First-principles data

r2SCAN+rVV10 predicts that a free-standing (111) film of 5 cation layers cut from polar orthorhombic (Pca21) HfO2 (polar axis c, with 1 × (F⁻ added on the positive face and H⁺ added on the negative face) per 45 Å² cell) (remark: not checked against measurements) has an average cation–OH bond length for 2-fold coordinated OH on the negative polar surface of 2.19 Å and a Bader charge averaged over OH species bonded to 2 cations at the surface with negative bound charge of -0.70 e. r2SCAN+rVV10 gives the reaction O-[C4H12NSi]* + Hf(NEtMe)4 → O-Hf(NEtMe)3* + [C4H12NSi]NEtMe (Hf(NEtMe)4 = tetrakis(ethylmethylamido)hafnium) at a full inhibitor layer of bis(dimethylamino)dimethylsilane (bound by SiMe2(NMe2)2 + H* → SiC4H12N* + C2H7N; 2.1 per nm²), less one molecule per cell, on amorphous SiO2 with 4.1 OH per 100 Å² of surface (slab cell with a surface area of 1.45 nm²) (remark: one patch of a glass that a learned potential made; the reference layer relaxed to a lower form; the slab has a lower form) a d_TS(Si–N), reacting atoms of 2.55 Å, a d_TS(Hf–O), reacting atoms of 2.84 Å, a d_TS(Si–O), reacting atoms of 1.76 Å and a d_TS(Hf–N), reacting atoms of 2.21 Å.